Simulation summary

According to RPA, on RPBE's structures, ZrVGe (001) (space group No. 139) (sites: 1) has a hydrogen adsorption energy in the random phase approximation of -0.39 eV. At the RPA, on RPBE's structures level, the (100) surface of CoGaGe (space group P21/m) (sites: 1) shows a hydrogen adsorption energy in the random phase approximation of 0.04 eV, a RPA adsorption energy of CO of -0.56 eV and a RPA relative adsorption energy E_ad(H) − E_ad(CO) of 0.59 eV. At the RPA, on RPBE's structures level, CrB-type TaB (111) (sites: 1) shows a hydrogen adsorption energy in the random phase approximation of -0.54 eV. At the RPA, on RPBE's structures level, TiAuAl2 (111) (space group No. 123) (sites: 1) shows a hydrogen adsorption energy in the random phase approximation of -0.38 eV, a RPA adsorption energy of OH of -1.59 eV and a RPA relative adsorption energy E_ad(H) − E_ad(OH) of 1.21 eV. At the RPA, on RPBE's structures level, the (101) surface of L10 NiPt (space group P4/mmm) shows a hydrogen adsorption energy in the random phase approximation of -0.50 eV. According to RPA, on RPBE's structures, LaPd6Cu6 (011) (space group No. 71) has a hydrogen adsorption energy in the random phase approximation of -0.34 eV, a RPA adsorption energy of CO of -0.99 eV and a RPA relative adsorption energy E_ad(H) − E_ad(CO) of 0.65 eV. At the RPA, on RPBE's structures level, Ba3NiIr2O9 (0001) (space group No. 194) (sites: 1) shows a hydrogen adsorption energy in the random phase approximation of -0.94 eV. According to RPA, on RPBE's structures, Nb3Pd (001) (space group No. 65) has a hydrogen adsorption energy in the random phase approximation of -0.84 eV, a RPA adsorption energy of CO of -1.93 eV and a RPA relative adsorption energy E_ad(H) − E_ad(CO) of 1.09 eV.